Calculated properties

Within PBEsol, Al1 As1 In1 P1 (Pm, No. 6) is found to have a shear modulus (Hill average) of 34.99 GPa, a Young's modulus (Hill average) of 89.94 GPa and an energy of mixing from In2PAs and Al2PAs in the Pmn21 structure of 10.70 meV/atom.

Within PBEsol, Br5 Cl5 Rb2 Sn4 (Cm, No. 8) is found to have a shear modulus (Hill average) of 10.47 GPa, a Young's modulus (Hill average) of 26.35 GPa, a highest zone-centre vibration of the computed cell of 220.4 cm⁻¹, a Poisson's ratio (Hill average) of 0.258, a longitudinal speed of sound in a polycrystal of 2.718 km/s and a transverse speed of sound in a polycrystal of 1.553 km/s.

Within EAM (force field), Co4 Ti1 W1 (P-6m2, No. 187) is found to have a shear modulus (Hill average) of 66.00 GPa, a Young's modulus (Hill average) of 177.4 GPa, an elastic constant C11 of 292.9 GPa, an elastic constant C12 of 142.2 GPa, an elastic constant C13 of 134.8 GPa and an elastic constant C33 of 296.6 GPa.

Ge1 La1 O8 Si1 Ta1 (I-4m2, No. 119) was studied in SevenNet-l3i5 (machine-learned potential), where its shear modulus (Hill average) equals 30.91 GPa, its Young's modulus (Hill average) equals 86.83 GPa, its elastic constant C11 equals 241.5 GPa, its elastic constant C12 equals 55.74 GPa, its elastic constant C13 equals 106.0 GPa and its elastic constant C33 equals 417.0 GPa.

Within MACE-MPA-0+D3(BJ) (machine-learned potential), Al1 Cu2 O4 Sc1 (C2/m, No. 12) is found to have a shear modulus (Hill average) of 58.67 GPa, a Young's modulus (Hill average) of 156.3 GPa, a Poisson's ratio (Hill average) of 0.332, a longitudinal speed of sound in a polycrystal of 6.980 km/s, a transverse speed of sound in a polycrystal of 3.499 km/s and an elastic Debye temperature of 519.3 K.

Se (C2) was studied in PBE+D3(BJ), where its shear modulus (Hill average) equals 19.03 GPa, its Young's modulus (Hill average) equals 46.43 GPa, its Poisson's ratio (Hill average) equals 0.220, its longitudinal speed of sound in a polycrystal equals 3.143 km/s, its transverse speed of sound in a polycrystal equals 1.883 km/s and its elastic Debye temperature equals 213.8 K. Experimentally, Se (P3121) has a shear modulus of 9 GPa. Experimentally, Se (amorphous) has a Young's modulus of 10.3 GPa (293 K), a Poisson's ratio of 0.33, a longitudinal speed of sound of 1.84 km/s (290 K) and a transverse speed of sound of 0.96 km/s (290 K). Experimentally, Se (trigonal, P3121) has a Debye temperature of 151 K (calorimetric).

Within PBEsol, Al2 Ga1 In1 O6 (R3, No. 146) is found to have a shear modulus (Hill average) of 101.3 GPa, a Young's modulus (Hill average) of 262.0 GPa, a highest zone-centre vibration of the computed cell of 677.9 cm⁻¹, an energy of mixing from InAlO3 and GaAlO3 in the R32 structure of 3.947 meV/atom, a Poisson's ratio (Hill average) of 0.293 and a longitudinal speed of sound in a polycrystal of 7.820 km/s.

Within PET-OMat-S+D3(BJ) (machine-learned potential), K1 Rb1 Se3 (Cm, No. 8) is found to have a shear modulus (Hill average) of 9.78 GPa, a Young's modulus (Hill average) of 24.80 GPa, a Poisson's ratio (Hill average) of 0.268, a longitudinal speed of sound in a polycrystal of 2.834 km/s, a transverse speed of sound in a polycrystal of 1.596 km/s and an elastic Debye temperature of 167.8 K.

Within PBEsol, altaite (PbTe) is found to have a shear modulus (Hill average) of 27.36 GPa, a Young's modulus (Hill average) of 68.57 GPa, an elastic constant C11 of 128.2 GPa, an elastic constant C12 of 5.29 GPa, an elastic constant C44 of 14.80 GPa and a Poisson's ratio (Hill average) of 0.253. When it is measured, the shear modulus is 22 GPa (cubic, polycrystal, 293 K, isotropic average from single-crystal data), the Young's modulus is 56.9 GPa, the C11 is 108 GPa (NaCl structure, single crystal, 298 K, ultrasonic), the C12 is 7.7 GPa (altaite, 298 K), the C44 is 13.2 GPa (single crystal) and the Poisson's ratio is 0.28 (300 K, ultrasonic pulse-echo).

Cd2 S1 Te1 (P-4m2, No. 115) was studied in RPBE, where its shear modulus (Hill average) equals 13.34 GPa, its Young's modulus (Hill average) equals 35.90 GPa, its energy of mixing from CdTe and CdS in the F-43m structure equals 38.41 meV/atom, its Poisson's ratio (Hill average) equals 0.346, its longitudinal speed of sound in a polycrystal equals 3.389 km/s and its transverse speed of sound in a polycrystal equals 1.644 km/s.

Al3 Ga2 In1 P6 (P31m, No. 157) was studied in GFN1-xTB (tight binding), where its shear modulus (Hill average) equals 35.62 GPa, its Young's modulus (Hill average) equals 91.51 GPa, its highest zone-centre vibration of the computed cell equals 374.2 cm⁻¹, its energy of mixing from GaAlP2 and InAlP2 in the P3m1 structure equals -41.13 meV/atom, its Poisson's ratio (Hill average) equals 0.284 and its Vickers hardness (empirical estimate) equals 5.379 GPa.

Within PET-OMat-S (machine-learned potential), In3Ga2AlN6 (P3m1) is found to have a shear modulus (Hill average) of 74.31 GPa, a Young's modulus (Hill average) of 189.5 GPa, an elastic constant C11 of 240.9 GPa, an elastic constant C12 of 90.82 GPa, an elastic constant C13 of 78.19 GPa and an elastic constant C33 of 290.7 GPa.

As1 Ga3 O12 P2 (C2, No. 5) was studied in PBEsol, where its shear modulus (Hill average) equals 24.66 GPa, its Young's modulus (Hill average) equals 60.34 GPa, its highest zone-centre vibration of the computed cell equals 1155 cm⁻¹, its energy of mixing from GaPO4 and GaAsO4 in the P3121 structure equals 0.976 meV/atom, its Poisson's ratio (Hill average) equals 0.223 and its longitudinal speed of sound in a polycrystal equals 4.299 km/s.

Au4In4Sn3Sb (Pm) was studied in MACE-MPA-0 (machine-learned potential), where its shear modulus (Hill average) equals 13.41 GPa, its Young's modulus (Hill average) equals 37.48 GPa, its highest zone-centre vibration of the computed cell equals 130.3 cm⁻¹, its energy of mixing from AuInSn and AuInSb in the Amm2 structure equals -2.349 meV/atom, its Poisson's ratio (Hill average) equals 0.397 and its longitudinal speed of sound in a polycrystal equals 2.911 km/s.

Ag3 Pt1 (Pm-3m, No. 221) was studied in EAM (force field), where its shear modulus (Hill average) equals 44.21 GPa, its Young's modulus (Hill average) equals 120.1 GPa, its energy of mixing from Pt and Ag in the Fm-3m structure equals 239.8 meV/atom, its Poisson's ratio (Hill average) equals 0.358, its longitudinal speed of sound in a polycrystal equals 3.849 km/s and its transverse speed of sound in a polycrystal equals 1.809 km/s.

Within SevenNet-l3i5 (machine-learned potential), Mg4SnGeSi2O12 (P1) is found to have a shear modulus (Hill average) of 38.09 GPa, a Young's modulus (Hill average) of 99.57 GPa, a highest zone-centre vibration of the computed cell of 984.5 cm⁻¹, a Poisson's ratio (Hill average) of 0.307, a longitudinal speed of sound in a polycrystal of 6.158 km/s and a transverse speed of sound in a polycrystal of 3.248 km/s.

Within PET-OMat-S (machine-learned potential), Al1 Ru1 W1 (P-62m, No. 189) is found to have a shear modulus (Hill average) of 58.70 GPa, a Young's modulus (Hill average) of 160.8 GPa, an elastic constant C11 of 312.8 GPa, an elastic constant C12 of 162.8 GPa, an elastic constant C13 of 184.9 GPa and an elastic constant C33 of 205.4 GPa.

Al1 Cu2 I1 N2 (I-4m2, No. 119) was studied in PET-OMAD-S (machine-learned potential), where its shear modulus (Hill average) equals 41.68 GPa, its Young's modulus (Hill average) equals 113.2 GPa, its elastic constant C11 equals 222.1 GPa, its elastic constant C12 equals 155.3 GPa, its elastic constant C13 equals 89.45 GPa and its elastic constant C33 equals 145.8 GPa.

Within MACE-MPA-0 (machine-learned potential), Co4 Mo1 Nb1 (F-43m, No. 216) is found to have a shear modulus (Hill average) of 68.35 GPa, a Young's modulus (Hill average) of 185.1 GPa, an elastic constant C11 of 300.9 GPa, an elastic constant C12 of 167.3 GPa, an elastic constant C44 of 69.39 GPa and a Poisson's ratio (Hill average) of 0.354.

Within GFN1-xTB (tight binding), As3 Ga4 P1 (P-43m, No. 215) is found to have a shear modulus (Hill average) of 28.94 GPa, a Young's modulus (Hill average) of 74.85 GPa, an energy of mixing from GaAs and GaP in the F-43m structure of -14.60 meV/atom, a Poisson's ratio (Hill average) of 0.293, a Vickers hardness (empirical estimate) of 4.369 GPa and a longitudinal speed of sound in a polycrystal of 4.591 km/s.

Within PET-OMat-S (machine-learned potential), Ag2 Al2 Cu1 (C2/m, No. 12) is found to have a shear modulus (Hill average) of 23.08 GPa and a Young's modulus (Hill average) of 64.06 GPa.

Within Tersoff (force field), SiC7 (P-43m) is found to have a shear modulus (Hill average) of 359.1 GPa, a Young's modulus (Hill average) of 803.4 GPa, an energy of mixing from C and Si in the Fd-3m structure of 246.7 meV/atom, a Poisson's ratio (Hill average) of 0.119, a Vickers hardness (empirical estimate) of 54.23 GPa and a longitudinal speed of sound in a polycrystal of 15.49 km/s.

PbCdSeTe (R3m) was studied in PET-OMAD-S (machine-learned potential), where its shear modulus (Hill average) equals 21.26 GPa, its Young's modulus (Hill average) equals 55.87 GPa, its elastic constant C11 equals 75.74 GPa, its elastic constant C12 equals 35.09 GPa, its elastic constant C13 equals 38.37 GPa and its elastic constant C33 equals 74.72 GPa.

SnGe (F-43m) was studied in PET-OMat-S (machine-learned potential), where its shear modulus (Hill average) equals 26.83 GPa, its Young's modulus (Hill average) equals 66.67 GPa, its elastic constant C11 equals 67.00 GPa, its elastic constant C12 equals 31.19 GPa and its elastic constant C44 equals 35.20 GPa.

Al1 In1 O3 (R32, No. 155) was studied in SevenNet-l3i5 (machine-learned potential), where its shear modulus (Hill average) equals 83.71 GPa, its Young's modulus (Hill average) equals 218.8 GPa, its elastic constant C11 equals 333.4 GPa, its elastic constant C12 equals 165.8 GPa, its elastic constant C13 equals 111.8 GPa and its elastic constant C33 equals 277.1 GPa.

As3 B2 In4 P3 (Cm, No. 8) was studied in PET-MAD-S 1.6 (machine-learned potential), where its shear modulus (Hill average) equals 41.30 GPa, its Young's modulus (Hill average) equals 105.1 GPa, its highest zone-centre vibration of the computed cell equals 665.5 cm⁻¹, its Poisson's ratio (Hill average) equals 0.273, its Vickers hardness (empirical estimate) equals 6.236 GPa and its longitudinal speed of sound in a polycrystal equals 5.051 km/s.

Within PET-MAD-S 1.6 (machine-learned potential), Cd1 Hg1 S6 Zr2 (R32, No. 155) is found to have a shear modulus (Hill average) of 32.66 GPa, a Young's modulus (Hill average) of 87.30 GPa, a highest zone-centre vibration of the computed cell of 405.5 cm⁻¹, a Poisson's ratio (Hill average) of 0.336, a longitudinal speed of sound in a polycrystal of 5.115 km/s and a transverse speed of sound in a polycrystal of 2.540 km/s.

PdCdO3 (Cc) was studied in SevenNet-l3i5+D3(BJ) (machine-learned potential), where its shear modulus (Hill average) equals 17.14 GPa, its Young's modulus (Hill average) equals 48.40 GPa, its Poisson's ratio (Hill average) equals 0.412, its longitudinal speed of sound in a polycrystal equals 4.192 km/s, its transverse speed of sound in a polycrystal equals 1.621 km/s and its elastic Debye temperature equals 229.3 K.

Within PET-OMat-S (machine-learned potential), MnFePt6 (Fm-3m) (remark: not the ground state) is found to have a shear modulus (Hill average) of 76.50 GPa, a Young's modulus (Hill average) of 204.0 GPa, an elastic constant C11 of 271.8 GPa, an elastic constant C12 of 170.4 GPa, an elastic constant C44 of 100.8 GPa and a highest zone-centre vibration of the computed cell of 205.1 cm⁻¹.

Within MACE-MPA-0+D3(BJ) (machine-learned potential), Lu2 O3 (R-3c, No. 167) is found to have a shear modulus (Hill average) of 81.73 GPa, a Young's modulus (Hill average) of 210.4 GPa, an elastic constant C11 of 301.7 GPa, an elastic constant C12 of 142.2 GPa, an elastic constant C13 of 99.17 GPa and an elastic constant C33 of 225.5 GPa. In experiments on Lu2 O3 (Ia-3), the Young's modulus is 204 GPa. In experiments on Lu2 O3 (Mn2O3 type, Ia-3), the shear modulus is 69.31 GPa (polycrystal, 293 K, 96% dense, resonance).

Al1 O3 Sc1 (R32, No. 155) was studied in MACE-MPA-0 (machine-learned potential), where its shear modulus (Hill average) equals 97.55 GPa, its Young's modulus (Hill average) equals 249.9 GPa, its elastic constant C11 equals 350.8 GPa, its elastic constant C12 equals 144.8 GPa, its elastic constant C13 equals 108.7 GPa and its elastic constant C33 equals 297.8 GPa. In experiments on Al1 O3 Sc1 (perovskite, Pnma), the shear modulus is 140 GPa (isotropic aggregate value).

Within LDA, galena (PbS) is found to have a shear modulus (Hill average) of 33.95 GPa, a Young's modulus (Hill average) of 86.69 GPa, an elastic constant C11 of 159.1 GPa, an elastic constant C12 of 17.60 GPa, an elastic constant C44 of 19.74 GPa and a Poisson's ratio (Hill average) of 0.277. In experiments on it, the shear modulus is 31.9 GPa (galena, 298 K, Voigt-Reuss-Hill average), the Young's modulus is 70.2 GPa (300 K, ultrasonic pulse-echo), the C11 is 127 GPa (rock salt, 300 K), the C12 is 29.8 GPa (galena, single crystal, 298 K), the C44 is 24.8 GPa (galena, single crystal, 298 K) and the Poisson's ratio is 0.28 (galena, isotropic mean value for mineral).